barium niobium molybdenum oxide Ba₂₄NbMo₇O₄₈ in P1 by r2SCAN meta-GGA (remark: the magnetic order is undecided) => maximum atomic magnetic moment μ_max 0.54 μB, saturation magnetization 0.01 T, energetic preference for ferromagnetism over the lowest-lying alternative ordering 0.0 meV per magnetic atom
barium scandium oxide Ba₃Sc₄O₉ in R3̄m, (101̄7)-oriented surface by r2SCAN meta-GGA => E_surf 1.08 J m⁻²
Mg3Au2In in Pmc21 by r2SCAN meta-GGA => shear modulus 19 GPa, modulus of elasticity 52 GPa
o-ErMnO₃, element: O, face: (0 0 1) by r2SCAN+U => surface oxygen vacancy formation energy 3.02 eV
Li2Mg2Ag5 in P-1, (211) surface by r2SCAN meta-GGA => E_surf 0.86 J m⁻²
Cu2In2SeS3 in C2, (001) surface by r2SCAN+rVV10 => E_surf 0.65 J m⁻²
CaCu₄Sn₂ intermetallic in I4/mcm, (100)-oriented surface by r2SCAN meta-GGA (remark: on (100), C next to Ca and Cu, O to Ca and Sn) => r²SCAN barrier height ΔE‡ for dissociating adsorbed CO₂ 0.82 eV, dissociative adsorption barrier of gas-phase CO₂ (r2SCAN) 0.159 eV, r2SCAN transition-state energy for CO₂ dissociation 0.16 eV
Be2GeSiN4 in I-4 by r2SCAN+rVV10 => average volume per atom 8.7 Å³/atom
InSbSe₃ in Pnma, (001)-oriented surface by the study of adsorption in HSE06+D4 (starting from r2SCAN+rVV10's structures) (remark: at this coverage) => ΔE_H* (HSE06+D4) 1.12 eV
titanium vanadium oxide TiVO₃ in R3c by r2SCAN meta-GGA => bulk modulus 213 GPa
Mn₃Pd₇ intermetallic in C2/m by r2SCAN meta-GGA => ρ 10.17 g/cc, energy relative to competing phases 8 meV per atom, atomisation energy per atom 4.25 eV per atom, Fermi-level density of states 0.51 per eV per atom
Ag2HgGeTe3S in Cm, interstitial C by the study of a defect (r2SCAN+rVV10, against HSE06's band edges) => formation energy of the defect with the Fermi level at mid-gap, under growth conditions that favour it 3.27 eV, formation energy of the interstitial with the Fermi level at midgap, referenced to the pure element 3.27 eV